hybrid DFT (HSE06) run on Sr5O4(O2) (space group C2/m) finished: ΔEf = -2.50 eV atom⁻¹
HSE06+D3 run on Cd9(OH)2I2Cl4F10 (space group P-3m1, no. 164) finished: theoretical band gap = 2.10 eV
DFT (r2SCAN) run on B7O3N5 (space group P-6m2) finished: ρ_calc = 2.27 g cm⁻³, E_coh = 6.78 eV atom⁻¹
DFT (r2SCAN) run on Fe10GaB3 (space group Fm-3m, no. 225) finished: ΔEf = -0.09 eV atom⁻¹
r²SCAN+rVV10 run on ordered Hg0.8Cd0.2Te (space group P3m1, no. 156) finished: ρ_calc = 7.42 g cm⁻³, decomposition energy (negative if stable) = 8 meV/atom, E_coh = 1.91 eV atom⁻¹, electronic DOS g(EF) = 0.00 per eV per atom
DFT (r2SCAN) run on YAlN2 (space group I-42d, no. 122) finished: ΔEf = -1.54 eV atom⁻¹
DFT (PBEsol) run on Ti5SiSb3 (space group P63/mcm, no. 193) finished: magnetic moment = 0.00 μ_B/atom
DFT (r2SCAN) run on Sc2RuAl (space group Fm-3m, no. 225), (311) facet finished: surface energy σ = 1.65 J/m2
r²SCAN+rVV10 run on Ra6AgS5 (space group P21/m, no. 11), (10-3) facet finished: surface energy σ = 0.47 J/m2
DFT (r2SCAN) run on FeNi2Ir2 (space group R-3m, no. 166) finished: bulk elastic modulus = 261 GPa
DFT (r2SCAN) run on D023 TiAl3, (116) facet finished: surface energy σ = 1.65 J/m2
DFT (r2SCAN) run on Ti4Pd20AgAu11In4 (space group P-1) finished: ρ_calc = 13.06 g cm⁻³, decomposition energy (negative if stable) = 28 meV/atom, E_coh = 4.21 eV atom⁻¹, electronic DOS g(EF) = 0.24 per eV per atom
an optimally tuned hybrid (PBE-based) run on HgSb2O6 (space group P-31m, no. 162) finished: tuned short-range Hartree–Fock exchange fraction = 24.1 %, mean-square spread of the Wannier orbital chosen for optimal tuning = 0.88 Å²
r²SCAN+D4 run on Lu2C (space group R-3m, no. 166) finished: shear modulus μ = 44 GPa, modulus of elasticity = 111 GPa
r²SCAN+rVV10 run on Ag2MgSnS4 (space group I-4, no. 82) finished: magnetic moment = 0.00 μ_B/atom
DFT (r2SCAN) run on Ti2MoN3 (space group R-3m) finished: magnetic moment = 0.00 μ_B/atom